rev-vdW-DF2//r2SCAN+rVV10 predicts that AsH3 adsorbed on Si0.5Ge0.5(100), with OH on each dimer's Si and H on its Ge, on alternate sides of the row (coverage 0.82 per nm², intact) (remark: not checked against measurements; one random arrangement of the alloy) has an E_slab+ads − E_slab − E_ads,free of -0.25 eV.
optB86b-vdW gives a 5-layer stack of BN in Ab Ca Ac Ca Ab stacking (registry given bottom first, anions in caps) (remark: not checked against measurements) a site-averaged electrostatic potential difference φ_2 − φ_1 (layers indexed bottom to top) of -114.4 mV, a site-averaged electrostatic potential difference φ_3 − φ_2 (layers indexed bottom to top) of -1.0 mV, a site-averaged electrostatic potential difference φ_4 − φ_3 (layers indexed bottom to top) of 1.0 mV and a site-averaged electrostatic potential difference φ_5 − φ_4 (layers indexed bottom to top) of 114.4 mV.
ωB97M-V//ωB97X-D3(BJ) gives the gas-phase ion-pair formation e⁻ + SbEt3 → SbEt2⁻ + C2H5⁺ + e⁻ (remark: not checked against measurements) an E_th (thermochemical, 0 K) of 9.38 eV.
r2SCAN gives the interfacial hydrogen interstitial in coincidence-matched Al₃Sc(111)/Ru(0001) (solute coverage 1 atom per 0.87 nm², 3:13 coincidence cell, 16.1° rotation, Ru strained 2.7% and 2.7%) (remark: not checked against measurements; an idealized interface, with no sites tried inside the Ru) a minimum segregation energy over all sites, referenced to an interstitial site in bulk Al₃Sc (negative = attractive) of -0.64 eV.
transition-state theory on HSE06-D3(BJ)//r2SCAN+rVV10 gives MoO2Cl2 adsorbed on a full inhibitor layer of butylphosphonic acid (bound by BuPO3H2 + OH* → PC4H10O3* + H2O; 4.5 per nm²) on hydroxylated monoclinic ZrO2(-111), with 4.5 bridging OH per nm² (1.33 nm² cell) (remark: not checked against measurements; the reference layer relaxed to a lower form; with estimated vibrations) a log10[k_des,mol (s⁻¹)] at 250 °C of 11.9 and a log10[k_des,mol (s⁻¹)] at 400 °C of 12.9.
PBEsol ΔSCF on r2SCAN+rVV10 geometries predicts that an O atom (bonded to C, and to Ru of the surface; one of 3 alike) of intact adsorbed tricarbonyl(2,3-dimethylbutadiene)ruthenium on Ru(0001)-(2×2) with 0.25 ML of O in hcp sites (coverage 0.99 × 10¹⁴ cm⁻²) (remark: not checked against measurements; at best metastable, as a reacted form is lower) has an O 1s core-level shift relative to O bonded to C in gas-phase Ru(dmbd)(CO)₃, with the work function of the adsorbate-free surface added of -2.61 eV.
PBE0-D3(BJ)//ωB97X-D3(BJ) predicts that the gas-phase dissociative ionization e⁻ + SnF4(thf) → SnF3(thf) + F⁺ + 2 e⁻ (thf: tetrahydrofuran) (remark: not checked against measurements) has an E_th (thermochemical, 0 K) of 22.06 eV.
r2SCAN predicts that an O atom (bonded to 2 In and 2 Zn; 2.48 Å from the defect) at an O vacancy (charge +2; the missing O was bonded to 3 In; nearest metals In at 2.5 Å, In at 2.5 Å, In at 2.5 Å, In at 3.3 Å and Zn at 3.4 Å) in a-In–Ga–Zn–O with cation ratio In:Ga:Zn = 2:1:2 (remark: such values missed their lab check; a learned potential made the glass; includes a lasting rearrangement of the glass) has a nuclear quadrupole coupling constant C_Q of ¹⁷O of -1.66 MHz and an EFG tensor asymmetry of 0.62.
scalar-relativistic ωB97M-V gives a single gas-phase pair of neutral Y and La atoms (lowest state found, E(AB) − E(A) − E(B)) (remark: not checked against measurements) an interaction energy at a separation of 0.8 Å of 623.7 eV, an interaction energy at a separation of 0.9 Å of 401.1 eV, an interaction energy at a separation of 1 Å of 267.1 eV, an interaction energy at a separation of 1.1 Å of 180.8 eV, an interaction energy at a separation of 1.2 Å of 122.4 eV and an interaction energy at a separation of 1.3 Å of 83.73 eV.
PBEsol ΔSCF on r2SCAN geometries predicts that an O atom (bonded to 2 Al at 1.80 to 1.82 Å and 1 Ti at 1.91 Å; 2.5 Å from the defect's centre; 1.8 Å into the amorphous Al2O3 from the electrode's outer plane) at an O vacancy (1.9 Å into the amorphous Al2O3 from the electrode's outer plane) in a stack of TiN(001)/a-Al₂O₃/TiN(001) stack with 5.2 extra O atoms per nm² (remark: atoms' shifts narrowly missed their lab check; one small model of the interface; the stack has a lower, rebuilt form) has an O 1s chemical shift relative to the same atom in the absence of the defect of 0.47 eV, an O 1s ΔBE, initial-state part (with defect minus without, same atom) of 0.19 eV and a final-state contribution to the O 1s core-level shift relative to the same atom without the defect of 0.28 eV.
transition-state theory on ωB97M-V//PBE0-D3(BJ) predicts that the gas-phase reaction TeH(NEt2) → TeH(NHEt) + C2H4 (remark: not checked against measurements) has a log10[k∞(200 °C)/s⁻¹] of -17.0, a log10[k∞(300 °C)/s⁻¹] of -11.6 and a log10[k∞(400 °C)/s⁻¹] of -7.9.
HSE06 on r2SCAN geometries gives a Ga atom (bonded to 4 O; to 5 O without the defect; 2.42 Å from the defect) at an O vacancy holding two H (charge +2; as one H on metal and a hydroxyl; the missing O was bonded to 1 Ga and 3 Zn; nearest metals Zn at 1.8 Å, Zn at 1.9 Å, Zn at 2.1 Å, Ga at 2.4 Å and In at 3.4 Å) in amorphous In-Ga-Zn oxide (In:Ga:Zn = 1:2:1) (remark: such values missed their lab check; a learned potential made the glass) a NQCC C_Q for Ga-71 of 28.7 MHz.
r2SCAN+rVV10//rev-vdW-DF2 predicts that the Mo₂N(001) slab (β phase, Mo/N termination) with Mo(NH)F₆ adsorbed (remark: the same calculation in rev-vdW-DF2 missed its lab check; may include the slab's own magnetism; some starts fell apart, so it may be short-lived) has an energy of formation from Mo(s), HF(g), NH₃(g) and H₂(g) of -6.13 eV.
r2SCAN+rVV10 predicts that the reaction Si2H6(g) → Si2H5* + H* (dissociative adsorption) at the two atoms of one dimer (bare Si and bare Si) on otherwise Br-saturated Si(001)(2×1) (2.36 nm² slab cell) has a d(Si–Si) at the TS (bond formed) of 2.94 Å, a transition-state interatomic distance of the H–Si bond made in the reaction of 1.59 Å, a TS bond length of the Si–H bond that is cleaved of 1.74 Å and a minimum possible magnitude of the imaginary frequency at the saddle point of 132 cm⁻¹.
r2SCAN predicts that a Ga atom (bonded to 4 O at 1.81 to 1.91 Å) in amorphous In-Ga-Zn oxide (In:Ga:Zn = 1:3:6) (defect-free, quenched sample 4) (remark: such values missed their lab check; a learned potential made the glass) has a NQCC C_Q for Ga-71 of 19.6 MHz and an EFG tensor asymmetry of 0.86.
transition-state theory on HSE06-D3(BJ)//r2SCAN+rVV10 predicts that the reaction O-H* + Hf(MeCp)2Me(OMe) → O-Hf(MeCp)2Me* + MeOH (Hf(MeCp)2Me(OMe) = methoxo(methyl)bis(methylcyclopentadienyl)hafnium) at a full inhibitor layer of bis(dimethylamino)dimethylsilane (bound by SiMe2(NMe2)2 + H* → SiC4H12N* + C2H7N; 2.1 per nm²), less one molecule per cell, on amorphous SiO2 with 4.1 OH per nm² (1.45 nm² cell, gas at 10 Pa) (remark: not checked against measurements; one patch of a glass that a learned potential made; the reference layer relaxed to a lower form; the slab has a lower form; with estimated vibrations) has an Arrhenius activation energy at 250 °C, relative to the adsorbed state of 0.73 eV, a decadic logarithm of the rate coefficient in s⁻¹ for reaction out of the adsorbed state at 250 °C of 4.1, a log10 of the reverse rate constant in s⁻¹ at 250 °C of 11.6 and a log10 of the reactive sticking coefficient at 250 °C of -5.8.
HSE06-D3(BJ)//r2SCAN+rVV10 gives MoCl5 adsorbed on a full inhibitor layer of benzenethiol (bound by PhSH + OH* → C6H5S* + H2O; 2.7 per nm²) on amorphous Al₂O₃ surface with an OH density of 7.2 nm⁻² (lateral cell area: 1.11 nm²) (remark: not checked against measurements; one patch of a glass that a learned potential made; the slab has a lower form) a molecular adsorption energy (negative if bound) of -1.84 eV.
LAK + Boltzmann transport with a constant mean free path gives LaRe2Si2 (space group Imma) (r2SCAN structure, axes a < b < c) (remark: not checked against measurements) a Δρ_⊥/ρ_0 (orbital, averaged over three axes, Bλ = 100 T·nm) of 1.9 %, a Δρ_⊥/ρ_0 (orbital, averaged over three axes, Bλ = 1000 T·nm) of 57 %, an orbital magnetoresistance with field parallel to current (average of three axes, B times mean free path = 100 T nm) of 0.91 % and an orbital magnetoresistance with field parallel to current (average of three axes, B times mean free path = 1000 T nm) of 19 %.
rev-vdW-DF2 gives the reaction AlH3I* → AlH2I* + H* on Al-terminated θ-CuAl2(001) (remark: this method puts whole depositions too far uphill) a reaction energy relative to isolated adsorbed species, without coadsorbate interactions of 0.32 eV.
LAK on r2SCAN geometries predicts that an O atom (bonded to 2 In and 2 Zn; 3.05 Å from the defect) at an O vacancy holding two H (charge +2; as one H on metal and a hydroxyl; the missing O was bonded to 2 In and 2 Zn; nearest metals Zn at 1.9 Å, In at 2.0 Å, In at 2.3 Å, Zn at 3.0 Å and Zn at 3.5 Å) in amorphous In-Zn-O with In:Zn = 1:2 (remark: such values missed their lab check; a learned potential made the glass) has a nuclear quadrupole coupling constant C_Q of ¹⁷O of 2.01 MHz.
rev-vdW-DF2 predicts that Hf in place of one Ir atom 2.2 Å below the Ir(111) surface has a Hf height above the topmost atoms of the clean surface of -2.09 Å, a deviation of the hafnium atom from the regular lattice position of 0.09 Å, a minimum Hf–Ir interatomic distance of 2.70 Å, a Bader charge of the hafnium atom of 1.67 e and a Δr_max (host atoms) of 0.09 Å.
HISS predicts that the N_O defect in amorphous InGaZnO₄ with a low mass density of 5.53 g cm⁻³ (at an O site originally bonded to Ga at 1.88 Å, Zn at 1.99 Å, Ga at 2.02 Å, In at 2.31 Å) (remark: a learned potential made the glass; not checked against measurements, and a related check on crystals missed; a single hole may be bound too weakly; one site in one model) has an effective correlation energy U of -1.32 eV.
binary-encounter-Bethe (BEB) theory on Hartree-Fock orbitals with an ωB97M-V threshold gives gaseous Pt(PF3)3 (name: tris(trifluorophosphine)platinum) (remark: not checked against measurements; Hartree-Fock's electronic state may differ from DFT's) a 70 eV total electron ionisation (EI) cross-section of 18.8 Å², a 100 eV total electron ionisation (EI) cross-section of 19.9 Å², a 200 eV total electron ionisation (EI) cross-section of 18.0 Å², a 500 eV total electron ionisation (EI) cross-section of 11.8 Å² and a 1000 eV total electron ionisation (EI) cross-section of 7.45 Å².
ωB97M-V//ωB97X-D3(BJ) predicts that the gas-phase dissociative electron attachment e⁻ + SiH2(OtBu) → SiH(OtBu)⁻ + H (remark: not checked against measurements) has an E_th (thermochemical, 0 K) of 1.94 eV.